| formula | system | functional | remark | result |
|---|---|---|---|---|
| amorphous indium-gallium oxide (1:5 In:Ga) | Ga atom (bonded to 6 O; 2.58 Å from the defect) at interstitial H (charge -1; as a hydroxyl; nearest metals Ga at 2.3 Å, Ga at 2.6 Å, In at 2.7 Å, Ga at 2.8 Å and Ga at 3.1 Å) | DFT-r2SCAN | such values missed their lab check; a learned potential made the glass; metals trap two of the electrons, and in HSE06 such forms are almost never as stable as charge +1 | ⁷¹Ga QCC (C_Q) -6.4 MHz; quadrupolar asymmetry 0.15 |
| amorphous gallium-zinc oxide (5:1 Ga:Zn) | Ga atom (bonded to 4 O; 3.20 Å from the defect) at interstitial H (charge -1; as H on metal; nearest metals Ga at 1.6 Å, Ga at 2.3 Å, Ga at 2.6 Å, Ga at 3.0 Å and Ga at 3.2 Å) | LAK on r²SCAN geometries | such values missed their lab check; a learned potential made the glass; usually not the lowest form at this charge | ⁷¹Ga QCC (C_Q) 20.5 MHz |